Calculated properties

* InGaZnO<sub>4</sub> quenched into the amorphous state at 3 K ps⁻¹, O atom (neighbours Ga at 1.81 Å (which has 4 O), Zn at 1.94 Å (5 O), Zn at 1.99 Å (3 O); 2.85 Å from the defect) at an O vacancy (charge 0; the missing O was bonded to 1 In, 1 Ga and 1 Zn; nearest metals In at 1.7 Å, Zn at 2.0 Å, Ga at 2.1 Å, Zn at 2.8 Å and Ga at 3.1 Å): DFT (r2SCAN) (remark: such values missed their lab check; a learned potential made the glass; it may ionize in a larger cell) ¹⁷O quadrupole coupling constant (C_Q) 4.63 MHz, EFG tensor asymmetry 0.54
* amorphous InGaZnO_x (In/Ga/Zn molar ratio 5/1/6), O atom (bonded to 3 In and 1 Zn; 3.24 Å from the defect) at an O vacancy holding one H (charge -1; as H on metal; the missing O was bonded to 1 In, 1 Ga and 1 Zn; nearest metals In at 1.7 Å, In at 2.0 Å, In at 2.3 Å, Zn at 2.3 Å and Zn at 3.7 Å): LAK on r2SCAN geometries (remark: such values missed their lab check; a learned potential made the glass; the structure isn't a minimum in HSE06; metals trap two of the electrons, and in HSE06 such forms are almost never as stable as charge +1) ¹⁷O quadrupole coupling constant (C_Q) -2.18 MHz
* amorphous In-Ga-Zn oxide (In:Ga:Zn = 3:1:2), O atom (bonded to 2 In and 1 Zn at 1.88 to 2.07 Å), defect-free, quenched sample 4: LAK on r2SCAN geometries (remark: such values missed their lab check; a learned potential made the glass) ¹⁷O quadrupole coupling constant (C_Q) 4.56 MHz
* amorphous InGaZnO_x (In/Ga/Zn molar ratio 1/2/1), O atom (bonded to 1 In and 2 Ga at 1.86 to 2.24 Å), defect-free, melt-quenched sample 2: r2SCAN with semicore states (remark: such values missed their lab check; a learned potential made the glass) ¹⁷O quadrupole coupling constant (C_Q) 4.68 MHz
* amorphous In-Ga oxide (In:Ga = 1:1), O atom (bonded to 3 In; 3.66 Å from the defect) at an O vacancy (charge +2; the missing O was bonded to 2 In and 1 Ga; nearest metals In at 2.1 Å, In at 2.4 Å, Ga at 2.6 Å, Ga at 3.6 Å and In at 3.7 Å): HSE06 on r2SCAN geometries (remark: such values missed their lab check; a learned potential made the glass; includes a lasting rearrangement of the glass) ¹⁷O quadrupole coupling constant (C_Q) 6.08 MHz
* amorphous InGaZnO_x (In/Ga/Zn molar ratio 3/2/1), O atom (bonded to 2 In and 1 Ga; 2.14 Å from the defect) at an O vacancy (charge 0; the missing O was bonded to 3 In and 1 Ga; nearest metals Ga at 1.4 Å, In at 1.8 Å, In at 2.3 Å, In at 2.9 Å and Ga at 3.7 Å): LAK on r2SCAN geometries (remark: such values missed their lab check; a learned potential made the glass; the structure isn't a minimum in HSE06) ¹⁷O quadrupole coupling constant (C_Q) 5.29 MHz
* amorphous In-Ga-Zn oxide (In:Ga:Zn = 2:1:1), O atom (bonded to 1 In, 1 Ga and 1 Zn at 1.84 to 2.06 Å), defect-free, quenched sample 7: DFT (r2SCAN) (remark: such values missed their lab check; a learned potential made the glass) ¹⁷O quadrupole coupling constant (C_Q) 6.09 MHz, EFG tensor asymmetry 0.21
* amorphous In-Ga-Zn oxide (In:Ga:Zn = 4:2:3), O atom (bonded to 3 In and 1 Zn; 2.99 Å from the defect) at interstitial H (charge -1; as a hydroxyl; nearest metals Zn at 2.5 Å, In at 2.5 Å, In at 2.5 Å, In at 2.7 Å and Zn at 2.9 Å): DFT (r2SCAN) (remark: such values missed their lab check; a learned potential made the glass; it may ionize in a larger cell; metals trap two of the electrons, and in HSE06 such forms are almost never as stable as charge +1; the sign means little, as η is near 1) ¹⁷O quadrupole coupling constant (C_Q) -2.25 MHz, EFG tensor asymmetry 0.94
* amorphous In-Zn-O with In:Zn = 2:1, O atom (bonded to 4 In; 3.76 Å from the defect) at interstitial H (charge -1; as H on metal; nearest metals Zn at 1.6 Å, Zn at 1.7 Å, In at 3.0 Å, Zn at 3.3 Å and In at 3.4 Å): LAK on r2SCAN geometries (remark: such values missed their lab check; a learned potential made the glass; usually not the lowest form at this charge) ¹⁷O quadrupole coupling constant (C_Q) -1.26 MHz
* amorphous InGaZnO_x (In/Ga/Zn molar ratio 4/1/1), O atom (bonded to 4 In; 3.13 Å from the defect) at interstitial H (charge -1; as a hydroxyl; nearest metals Zn at 2.3 Å, In at 2.5 Å, In at 2.6 Å, In at 2.6 Å and In at 2.8 Å): DFT (r2SCAN) (remark: such values missed their lab check; a learned potential made the glass; it may ionize in a larger cell; metals trap two of the electrons, and in HSE06 such forms are almost never as stable as charge +1) ¹⁷O quadrupole coupling constant (C_Q) -1.76 MHz, EFG tensor asymmetry 0.69
* amorphous In-Zn-O with In:Zn = 1:3, O atom (bonded to 4 Zn; 3.10 Å from the defect) at an O vacancy holding one H (charge +1; as H on metal; the missing O was bonded to 1 In and 3 Zn; nearest metals Zn at 1.9 Å, Zn at 1.9 Å, Zn at 2.5 Å, In at 2.7 Å and In at 3.3 Å): LAK on r2SCAN geometries (remark: such values missed their lab check; a learned potential made the glass; the structure isn't a minimum in HSE06) ¹⁷O quadrupole coupling constant (C_Q) 1.40 MHz
* amorphous In-Ga-O with In:Ga = 2:1, O atom (bonded to 3 In and 1 Ga at 1.83 to 2.60 Å) (the higher in coupling of 2 such), defect-free, melt-quenched sample 2: HSE06 on r2SCAN geometries (remark: such values missed their lab check; a learned potential made the glass) ¹⁷O quadrupole coupling constant (C_Q) -3.56 MHz
* amorphous In-Ga-Zn oxide (In:Ga:Zn = 10:1:1), O atom (bonded to 3 In and 1 Zn; 3.06 Å from the defect) at an O vacancy holding two H (charge 0; as two H on metals; the missing O was bonded to 4 In; nearest metals In at 2.1 Å, In at 2.2 Å, In at 2.3 Å, In at 2.3 Å and In at 3.4 Å): DFT (r2SCAN) (remark: such values missed their lab check; a learned potential made the glass) ¹⁷O quadrupole coupling constant (C_Q) 2.54 MHz, EFG tensor asymmetry 0.36
* amorphous InGaZnO_x (In/Ga/Zn molar ratio 2/1/2), O atom (bonded to 3 In; 3.08 Å from the defect) at interstitial H (charge +1; as a hydroxyl; nearest metals In at 2.5 Å, In at 2.7 Å, In at 2.8 Å, Zn at 2.8 Å and In at 2.9 Å): LAK on r2SCAN geometries (remark: such values missed their lab check; a learned potential made the glass; includes a lasting rearrangement of the glass; the sign means little, as η is near 1) ¹⁷O quadrupole coupling constant (C_Q) 3.65 MHz